NaRbSi2H6 (Cm) / DFT-r2SCAN / density: 1.72 g/cc / atomization energy per atom: 2.65 eV/atom
TcFe2MnO6 (R3) / r2SCAN+U / density: 5.60 g/cc
AuPdRbCl4 (P2_1/c) / DFT-r2SCAN / density: 4.40 g/cc / signed distance to the hull of all other phases (positive above): 59 meV/atom / atomization energy per atom: 2.93 eV/atom
BiMgK (P4/nmm) / r2SCAN+rVV10 / density: 4.57 g/cc / signed distance to the hull of all other phases (positive above): -153 meV/atom / atomization energy per atom: 2.38 eV/atom
LuNa2IO6 (Pc) / DFT-PBE / density: 5.60 g/cc / atomization energy per atom: 4.26 eV/atom
tin (C2/m) / DFT-PBE / density: 5.48 g/cc / signed distance to the hull of all other phases (positive above): 37 meV/atom / atomization energy per atom: 3.13 eV/atom / density of states at the Fermi level: 0.14 per eV per atom [measured: Sn (I41/amd): cohesive energy 3.122 eV per atom (bulk heat of sublimation); Sn (phase not stated): density 7.3 g/cm³ (293 K, higher of two allotrope values)]
CeRu2Ge2 (I4/mmm) / DFT-r2SCAN / density: 8.87 g/cc / signed distance to the hull of all other phases (positive above): -66 meV/atom / atomization energy per atom: 5.58 eV/atom / density of states at the Fermi level: 0.58 per eV per atom
TaTi2B6 (P6/mmm) / DFT-PBE / density: 7.18 g/cc / signed distance to the hull of all other phases (positive above): -15 meV/atom / atomization energy per atom: 7.21 eV/atom / density of states at the Fermi level: 0.23 per eV per atom
Bi2LaTe2F2 (R-3m) / r2SCAN+rVV10 / density: 7.63 g/cc / atomization energy per atom: 4.35 eV/atom
CdBa2As2 (Ibam) / r2SCAN+rVV10 / density: 5.52 g/cc / signed distance to the hull of all other phases (positive above): 36 meV/atom / atomization energy per atom: 3.51 eV/atom
zirconium monocarbide (P6_3/mmc) / DFT-r2SCAN / density: 6.22 g/cc / atomization energy per atom: 7.09 eV/atom / density of states at the Fermi level: 0.26 per eV per atom [measured: ZrC (B1, Fm-3m): cohesive energy 1530 kJ/mol; ZrC (cubic, Fm-3m): density 6.56 g/cm³ (theoretical)]
strontium digermanide (P-3m1) / DFT-HSE06 / density: 5.07 g/cc / signed distance to the hull of all other phases (positive above): -55 meV/atom
OsNbB (Pmma) / DFT-PBE / density: 13.09 g/cc / signed distance to the hull of all other phases (positive above): 22 meV/atom / atomization energy per atom: 7.73 eV/atom / density of states at the Fermi level: 0.52 per eV per atom
TlSbO4 (I41md) / r2SCAN+rVV10 / density: 8.39 g/cc / atomization energy per atom: 4.00 eV/atom
GdI2 (P63/mmc) / r2SCAN+rVV10 / density: 6.24 g/cc / signed distance to the hull of all other phases (positive above): -78 meV/atom / atomization energy per atom: 3.93 eV/atom
Fe2WTiB2 (P-62m), NSP calculation / DFT-r2SCAN / density: 9.99 g/cc / atomization energy per atom: 6.13 eV/atom / density of states at the Fermi level: 0.73 per eV per atom
Ta2ThCsN5 (P4/mmm) / DFT-r2SCAN / density: 9.98 g/cc / signed distance to the hull of all other phases (positive above): 175 meV/atom / atomization energy per atom: 6.44 eV/atom
yttrium bismuthide (Pm-3m) / DFT-r2SCAN / density: 8.43 g/cc / atomization energy per atom: 3.93 eV/atom / density of states at the Fermi level: 0.70 per eV per atom
LaRhTe (Pnma) / DFT-PBE / density: 8.24 g/cc / signed distance to the hull of all other phases (positive above): -6 meV/atom / atomization energy per atom: 5.25 eV/atom / density of states at the Fermi level: 0.08 per eV per atom
Tl2CrBr4 (Cmce) / r2SCAN+U / density: 5.64 g/cc / signed distance to the hull of all other phases (positive above): 22 meV/atom
IrBiOS2 (Pnma) / r2SCAN+D4 / density: 9.14 g/cc / signed distance to the hull of all other phases (positive above): 126 meV/atom
orthorhombic germanium monosulfide (Pnma) / r2SCAN+D4 / density: 4.09 g/cc / signed distance to the hull of all other phases (positive above): 16 meV/atom [measured: density 4.2 g/cm³ (orthorhombic, B16 type)]
HgAgI3 (Cc) / r2SCAN+rVV10 / density: 6.13 g/cc / signed distance to the hull of all other phases (positive above): 12 meV/atom / atomization energy per atom: 1.94 eV/atom
monoclinic antimony triiodide / r2SCAN+D4 / density: 4.91 g/cc / signed distance to the hull of all other phases (positive above): 25 meV/atom [measured: SbI3 (rhombohedral, R-3): density 4.92 g/cm³ (298 K)]
Cu2CsI3 (Cmcm) / r2SCAN+rVV10 / density: 5.23 g/cc / atomization energy per atom: 2.96 eV/atom [measured: density 5.01 g/cm³ (single crystal)]
HfCuGeO (P4/nmm), no spin / DFT-HSE06 / density: 9.59 g/cc
V8O9 (P-1) / r2SCAN+U / density: 5.28 g/cc / signed distance to the hull of all other phases (positive above): 5 meV/atom
AgCs (Fm-3m) / DFT-r2SCAN / density: 3.64 g/cc / signed distance to the hull of all other phases (positive above): 168 meV/atom / atomization energy per atom: 1.61 eV/atom
CeIr2B2 (I4/mmm) / DFT-r2SCAN / density: 12.12 g/cc / signed distance to the hull of all other phases (positive above): 78 meV/atom / atomization energy per atom: 6.87 eV/atom / density of states at the Fermi level: 0.53 per eV per atom
RuNaRb2Cl6 (P-3m1) / r2SCAN+rVV10 / density: 3.15 g/cc / signed distance to the hull of all other phases (positive above): 19 meV/atom / atomization energy per atom: 3.45 eV/atom
CrMgK2F6 (P4/mmm) / r2SCAN+U / density: 3.28 g/cc / signed distance to the hull of all other phases (positive above): 38 meV/atom
Fe2Sr4Te4I5 (I4/m) / r2SCAN+rVV10 / density: 5.06 g/cc / signed distance to the hull of all other phases (positive above): 75 meV/atom / atomization energy per atom: 3.66 eV/atom